Zr2Sb2O7 (space group Cc); DFT-r2SCAN; ΔHf -2.61 eV atom⁻¹
strontium calcium molybdenum oxide SrCaMoO5 (space group Pna2_1); DFT-r2SCAN; ΔHf -2.82 eV atom⁻¹
HfFeZn2 (space group Fm-3m); DFT-r2SCAN; ΔHf -0.08 eV atom⁻¹
MgGa2GeO6 (space group P-1); DFT-r2SCAN; ΔHf -2.21 eV atom⁻¹
manganese palladium chloride MnPdCl6 (space group R-3); DFT-HSE06; ΔHf -0.77 eV atom⁻¹
Nb2HgZn2Al2Si2 (space group Cmcm); DFT-r2SCAN; ΔHf -0.29 eV atom⁻¹
SrBiCrTcO6 (space group R3); DFT-r2SCAN; ΔHf -2.12 eV atom⁻¹
Cr2Mo2N3 (space group P-3m1); DFT-r2SCAN; ΔHf -0.61 eV atom⁻¹